- bixbyite In2O3, substitutional Mg on the In site (MgIn), charge 0, spin 1/2, on the In site with 6 O at a mean 2.19 Å, about C2 symmetry, nucleus: Mg with 6 O at 2.09 to 2.17 Å, part of the defect, 2.09 Å from the atom with the most spin: HSE06 hybrid DFT (remark: a lower, rearranged state exists; the isotropic part lacks core polarization) isotropic HFCC of magnesium-25 4.76 MHz, b(²⁵Mg) = (A∥ − a)/2 0.15 MHz